Crystal; Space group; Case; Theory; Remark; Result
gas-phase reaction GaCl → Ga + Cl; -; -; ωB97M-V//PBE0-D3(BJ); not checked against measurements; "BDE at 298 K 461.0 kJ mol⁻¹; Δ_rG (298 K, 1 bar) 433 kJ mol⁻¹; Δ_rG (500 K, 1 bar) 414 kJ mol⁻¹; Δ_rG (700 K, 1 bar) 393 kJ mol⁻¹"
bare Cu(111); -; S atom (bonded to H and C, and to Cu of the surface) of intact adsorbed MeSH, coverage 1.14 per nm²; PBEsol ΔSCF on r2SCAN+rVV10 geometries; its lab check passed, but had no case like this; binding energy of the S 2p3/2 photoemission line (zero at the Fermi level, calibrated using one measured line) 163.70 eV
the reaction Ti(N(CH3)2)4* + H* → Ti(N(CH3)2)3* + HN(CH3)2* on Al-terminated γ-TiAl(110); -; -; harmonic transition-state theory on RPBE//rev-vdW-DF2; a lower path, on which other bonds change too, may exist; "common logarithm of the rate constant of the forward reaction in s⁻¹ per site, at 200 °C and unit coverages -3.2; common logarithm of the rate constant of the forward reaction in s⁻¹ per site, at 300 °C and unit coverages -0.3; common logarithm of the rate constant of the forward reaction in s⁻¹ per site, at 400 °C and unit coverages 1.8; log10(k_rev/s⁻¹) at 300 °C, per site at unit coverages -8.8"
amorphous In-Ga-Zn-O (In:Ga:Zn = 4:2:3); -; "H atom (neighbours Zn at 1.69 Å (which has 4 O), In at 1.95 Å (5 O); nearest O at 2.53 and 2.54 Å) at interstitial H (charge -1; as H on metal; nearest metals Zn at 1.7 Å, In at 2.0 Å, Ga at 2.5 Å, Zn at 3.0 Å and In at 3.1 Å)"; r2SCAN; "such values missed their lab check, which had only other elements; a learned potential made the glass; usually not the lowest form at this charge; includes a lasting rearrangement of the glass"; "²H quadrupole coupling constant C_Q 0.066 MHz; EFG tensor asymmetry 0.11"
Ta/N co-substituted polar orthorhombic HfO2, Ta at 6.25% of the cation sublattice and N at 3.12% of the anion sublattice; -; zero external stress, one special quasi-random Hf30Ta2O62N2 cell, domain-wall-free switching with interchange of the spacer and polar layers; r2SCAN+rVV10; -; "mean anion displacement relative to the cations 0.571 Å; Z* of an anion averaged over its travel -1.98 e"
dissociation step *CH3CH(C)NCHCNC → *CH3CH(C)NCHC + *CN on the (111) facet of Ni; -; -; r2SCAN+rVV10//rev-vdW-DF2; not checked against measurements; reaction energy with each species adsorbed separately -0.40 eV
shorted metal-ferroelectric-metal structure of Pca2_1 Hf0.5Zr0.5O2(001) with W(110) as top and bottom electrodes; -; 8 cation planes thick, ordered alloy, bcc W strained to fit the film, abrupt single-domain model, polarization counted from cubic fluorite, with 1/6 O removed for each outermost cation at its top interface, polarized away from the top interface; RPBE on r2SCAN+rVV10 geometries; "not checked against measurements; includes any change in the interface's reconstruction"; uncorrected energy cost of removing oxygen from the stoichiometric interface, with O2 at 0 K as reference 3.52 eV per O removed
amorphous In-Ga-Zn-O (In:Ga:Zn = 2:1:3); -; "O atom (bonded to 1 In, 1 Ga and 1 Zn; to 1 Ga and 2 Zn without the defect; 2.57 Å from the defect) at an O vacancy (charge +2; the missing O was bonded to 2 In, 1 Ga and 1 Zn; nearest metals In at 2.2 Å, Ga at 2.3 Å, In at 2.3 Å, Zn at 2.9 Å and Zn at 3.4 Å)"; r2SCAN; "not checked against measurements; a learned potential made the glass; includes a lasting rearrangement of the glass; without the cell's charged background, about 0.2 eV higher per unit of positive charge; with the core hole its sign may differ"; "O 1s binding energy shift in the initial-state approximation, relative to the O mean in the pristine film 0.04 eV; initial-state ΔBE(O 1s) vs. the same atom without the defect -0.14 eV"
diamond-cubic Ge; -; single vacancy, at the measured lattice, charge -1, spin 1/2, about Cs symmetry, nucleus: Ge with 4 Ge at 2.45 to 2.49 Å, 2.49 Å from the atom with the most spin, mean of 2 alike; DD-PBE0 on HSE06 geometries; "probably depends on the cell's size; sensitive to the k-mesh"; net unpaired spin inside the atomic Voronoi polyhedron 0.038 electrons
gas-phase dissociation Si(OH)(OMe)3⁺ → Si(OH)(OMe)2⁺ + OCH3; -; -; ωB97M-V//ωB97X-D3(BJ); not checked against measurements; fragmentation energy at 0 K 1.80 eV
gaseous bis(cyclopentadienyl)dimethylhafnium (HfCp2Me2); -; Hf atom (bonded to 12 C), isolated molecule; r2SCAN ΔSCF on r2SCAN+rVV10 geometries; "its lab check passed, but lacked some of these elements; less sure for a transition metal in a compound"; "Hf 4f7/2 CLS relative to Hf coordinated to 4 Cl in an isolated HfCl4 molecule -3.31 eV; Hf 4f7/2 initial-state shift vs. Hf bound to 4 Cl in HfCl4(g) -2.80 eV; Hf 4f7/2 final-state shift (screening part only) vs. Hf bonded to 4 Cl in HfCl4(g) -0.51 eV"
H-covered Si(001)-2×1; -; "reaction GeH4(g) + H* → GeH3* + H2(g) (exchange with a surface group; the molecule's Ge atom gives one of its own H atoms to the leaving group, and takes the surface's) at a surface Si atom, 2.36 nm² cell"; transition-state theory on ωB97M-V//r2SCAN+rVV10 with a CCSD(T) cluster correction; not checked against measurements; "log10(rate/s⁻¹) per free site from the gas at 1 Torr, 400 °C -10.0; log10(rate/s⁻¹) per free site from the gas at 1 Torr, 600 °C -6.5; log10(rate/s⁻¹) per free site from the gas at 1 Torr, 800 °C -4.2; log10(rate/s⁻¹) per free site from the gas at 1 Torr, 1000 °C -2.7; log10[k(400 °C)/s⁻¹], starting from the adsorbed state -2.6; log10[k(600 °C)/s⁻¹], starting from the adsorbed state 1.1"
a-Si3N4 surface bearing 4.3 NH2 groups and 4.3 NH groups per nm²; -; "reaction N-H* + Ru(tmm)(CO)3 → N-Ru(CO)3(tmm·H)* (Ru(tmm)(CO)3 = tricarbonyl(trimethylenemethane)ruthenium) at a full inhibitor layer of benzotriazole (bound by benzotriazole + NH2* → C6H4N3* + NH3; 3.4 per nm²), in-plane cell area 1.16 nm², pressure of the gas 10 Pa"; transition-state theory on r2SCAN+rVV10; "not checked against measurements; a higher saddle may lie on the way; from a constrained structure, not a true saddle; its edge-sharing tetrahedra may be unusually reactive; one patch of a glass that a learned potential made; the slab has a lower form; the true top may be higher; with estimated vibrations"; "Arrhenius activation energy of the reaction from the adsorbed state at 250 °C 2.89 eV; log10 A (s⁻¹), reaction from the adsorbed state, 250 °C 13.2; log10 of the first-order rate constant for reaction of the adsorbed species, in s⁻¹, at 250 °C -14.7; log10 k_r (reverse reaction, k_r in s⁻¹) at 250 °C 7.1; base-10 logarithm of the per-site forward rate in s⁻¹ at 250 °C, assuming no reverse reaction -23.3"
β-ZrSi; -; -; HSE06; not checked against measurements; "ballistic conductance per unit area across the (001) plane 0.339 ×10¹⁵ S/m²; ballistic conductance per unit area across the (100) plane 0.299 ×10¹⁵ S/m²; ballistic conductance per unit area across the (010) plane 0.293 ×10¹⁵ S/m²; ballistic conductance per unit area across the (110) plane 0.304 ×10¹⁵ S/m²; ballistic conductance per unit area across the (101) plane 0.298 ×10¹⁵ S/m²; ballistic conductance per unit area across the (011) plane 0.341 ×10¹⁵ S/m²"
[RuF(OH)(H2O)4]+ in water; -; S = 1/2 state in an octahedral environment; ωB97M-V/SMD//B3LYP-D4 with no outer waters; -; "HOMO energy -9.278 eV; E_LUMO (possibly a diffuse state) -0.290 eV; implicit solvation energy -418.7 kJ mol⁻¹; dipole moment μ about the centre of mass 12.35 D"
amorphous InGaZnO4; -; nearest metal to an H on metal at an O vacancy holding two H (charge 0); r2SCAN; "such values missed their lab check; a learned potential made the glass; some sites include a lasting rearrangement of the glass"; "mean absolute ⁷¹Ga NQCC (C_Q) across 7 sites where that atom is Ga 14.6 MHz; lowest absolute value of e²qQ/h (C_Q) for ⁷¹Ga among 7 such sites occupied by gallium 7.8 MHz; largest absolute ⁷¹Ga NQCC (C_Q) across 7 sites where that atom is Ga 25.9 MHz; std. dev. (1σ) of abs(C_Q) for ⁷¹Ga over 7 sites where the atom is Ga 6.7 MHz"
a 3-atom W cluster on monolayer MoS2; -; lowest form found, unreacted with the surface; r2SCAN+rVV10; "this method missed its lab check; rests on an intact structure that is metastable against reacting with the surface"; "average adatom–adatom binding energy per atom of the cluster, isolated-adatom reference (positive = attractive) 2.02 eV; ΔE for detaching one adatom to infinite separation on the surface 3.31 eV; per-atom energy with the bulk metal as zero 4.41 eV; E_b/n relative to isolated gas-phase atoms (positive = bound) 3.94 eV"
aqueous conversion of [AgCl(H2O)3] (tetrahedral, singlet) to [AgCl(H2O)2] (T-shaped, singlet); -; liquid water as the balancing species; ωB97M-V/SMD//B3LYP-D4 with 12 explicit outer waters and a learned potential's vibrations; "not checked against measurements; unsure by about 10 kJ/mol"; standard Gibbs energy difference (products − reactants) at 25 °C 20.0 kJ mol⁻¹
atomic oxygen incorporated interstitially in tetragonal MoSi2 just below its Si-terminated (112) facet; -; weakest-bound of 4 O_ads per cell (4.8 nm⁻²) taken to its lowest-energy site with depth between 2.15 and 4.3 Å, the rest remaining O_ads; rev-vdW-DF2; a host atom moved far off its site; "O height above the topmost atoms of the clean surface -2.84 Å; r(O–nearest Si) 1.74 Å; r(O–nearest Mo) 2.14 Å; r(O···O) to the closest other O in the layer 4.92 Å; Bader charge of the oxygen atom -1.37 e"
amorphous SiO2 with 2.1 OSiMe3 and 2.1 OH per nm²; -; "surface C atom (bonded to 3 H, and to O of the adsorbate; 1.9 Å below the adsorbate-free surface's top heavy atom) beside reacted RuO4 (turned into CH3O4Ru (with CH3 from the slab, on Si)), surface coverage 0.69 nm⁻²"; r2SCAN ΔSCF on r2SCAN+rVV10 geometries; "its lab check passed, but had no case like this; one small patch, and a learned potential made the glass; the surface is metastable, as it has a lower form; other products may be lower"; C 1s core-level binding energy (CLBE, from the surface's pre-adsorption vacuum level, aligned to one measured peak) 290.63 eV
amorphous In-Ga-Zn oxide (In:Ga:Zn = 4:1:1); -; "O atom (neighbours In at 2.06 Å (which has 5 O), In at 2.11 Å (5 O), In at 2.12 Å (5 O); 2.57 Å from the defect) at an O vacancy holding one H (charge +1; as H on metal; the missing O was bonded to 2 In and 2 Ga; nearest metals Ga at 1.8 Å, Ga at 2.0 Å, In at 2.3 Å, In at 2.4 Å and Ga at 3.4 Å)"; LAK ΔSCF on r2SCAN geometries; "not checked against measurements; a learned potential made the glass; without the cell's charged background, about 0.2 eV higher per unit of positive charge"; E_B(O 1s) − ⟨E_B(O 1s, defect-free film)⟩ 0.13 eV
*CH3Cl → *CH3 + *Cl on TaSi2(10-12) (Si-terminated); -; -; harmonic transition-state theory on optB88-vdW//rev-vdW-DF2; "the same calculation in rev-vdW-DF2 missed its lab check on barriers; a structure isn't fully relaxed"; "log10 of the forward rate constant in s⁻¹ at 200 °C 7.2; log10 of the forward rate constant in s⁻¹ at 300 °C 8.3; log10 of the forward rate constant in s⁻¹ at 400 °C 9.1; log10(k_rev/s⁻¹) at 300 °C, per site at unit coverages -6.6; log10 of the reaction probability per incident gas molecule at 300 °C -4.3"
ZrCl4 adsorbed on fluorinated rutile SnO2(110), with 4.7 terminal F and 4.7 bridging F per nm²; -; coverage 0.78 per nm², intact; r2SCAN+rVV10; "partly dissociated, with a bond stretched by over 18%; a bond of the surface opens"; "energy cost of deforming the surface to its adsorbed geometry 2.84 eV; adsorbate strain energy (distortion/interaction analysis) 2.03 eV; ΔE_int of the deformed adsorbate and slab -6.30 eV; non-local dispersion part of the adsorption energy -0.48 eV; ΔZPVE upon adsorption 0.03 eV; highest normal-mode wavenumber of the adsorbate in the harmonic approximation 406 cm-1"
gas-phase oxidative addition Rh(MeCp) + HI → RhH(MeCp)I; -; -; ωB97X-D3(BJ); -; "entropy of activation at 298 K and 1 bar relative to the separated reactants on the triplet path -121.7 J/(mol K); zero-point correction to the triplet barrier height measured from the separated reactants 1.4 kJ mol⁻¹"
a 3-atom Pd cluster on bare tetragonal W2N(001), of the β-Mo2N type; -; lowest form found, unreacted with the surface; r2SCAN+rVV10; "this method missed its lab check; rests on an intact structure that is metastable against reacting with the surface; the slab's magnetism may be an artefact; this method wrongly makes the bulk metal magnetic; the surface is metastable, as it has a lower form"; per-atom energy with the bulk metal as zero -0.11 eV
Σ19(331)[1-10] symmetric tilt GB in bcc Nb; -; -; r2SCAN; "not checked against measurements; may depend on the cell's size"; ideal fracture energy referenced to plain, relaxed crystal surfaces 3.72 J/m2
BaPdSn3; I4mm; r2SCAN structure; HSE06 + Boltzmann transport with a constant mean free path; "the same calculation in r2SCAN missed its lab check; a component's sign depends on the scattering that is assumed"; "initial slope dρ_H/dB of the ordinary Hall resistivity for B ∥ a at 295 K (negative if electron-like) -1.20 ×10⁻¹⁰ m³/C; weak-field ordinary Hall constant at 295 K for a c-axis field (positive if hole-like) 6.03 ×10⁻¹⁰ m³/C; orientation-averaged normal Hall coefficient at 295 K (low field, negative for n-type conduction) 1.21 ×10⁻¹⁰ m³/C"
gas-phase reaction Sc(OMe)3 + NH3 → Sc(NH2)(OMe)2 + MeOH; -; -; ωB97M-V//PBE0-D3(BJ); "not checked against measurements; the saddle lies below the separated products; the reactants first form a complex; the barrier from the reactants' complex may be much higher"; "single-step enthalpy barrier at 298 K from separated reactants -23.1 kJ mol⁻¹; one-step free-energy barrier at T = 298 K and p = 1 bar, measured from the isolated reactants 26 kJ mol⁻¹; one-step free-energy barrier at T = 500 K and p = 1 bar, measured from the isolated reactants 60 kJ mol⁻¹; one-step free-energy barrier at T = 700 K and p = 1 bar, measured from the isolated reactants 93 kJ mol⁻¹"
the reaction Ta(N(CH3)2)4N* + H* → Ta(N(CH3)2)3N* + HN(CH3)2* on N-terminated ε-TaN(10-11); -; -; rev-vdW-DF2; -; "Ta–N distance in the transition state, breaking bond 2.59 Å; forming N-H bond distance at the TS 1.24 Å; absolute value of the transition-state imaginary frequency, frozen slab 722 cm-1; net Bader charge on the adsorbate in the activated complex -1.04 e; ZPE difference between transition state and initial state -0.02 eV"
the reaction AlI* + H* → Al* + HI* on Al/Ni-terminated NiAl(110); -; -; rev-vdW-DF2; this method puts whole depositions too far uphill; reaction energy with each species adsorbed separately 2.05 eV
Ce impurity replacing Hf at the 180° DW on (100) in the polar o-phase (Pca2_1) of Hf0.5Zr0.5O2; -; with the tetragonal pattern reversed and the polar layers in register, cations ordered in planes that alternate along c, charge 0, defect at (0, 0, 0) of the non-polar parent's cell, one defect per 51 Å² of wall, wall moving with oxygen crossing the cation plane; PBEsol on r2SCAN+rVV10 geometries; "not checked against measurements; the wall slides freely from some places"; "ΔE_barrier for the DW to pass the defect, overall, easier direction 0.338 eV; highest overall energy barrier for domain-wall motion past the defect in the harder direction 0.380 eV"
clean Ir(111) surface after uptake of 7.9 Cl atoms/nm²; -; 0.76 nm² surface cell; r2SCAN+rVV10; -; number of back bonds broken in the simulation cell 0.0